Simulation summary

With r2SCAN, we obtain for Mn₃Fe₆PdNi₂ (space group P4mm, No. 99) a unit-cell parameter a of 3.664 Å and a c-axis lattice parameter of 11.33 Å.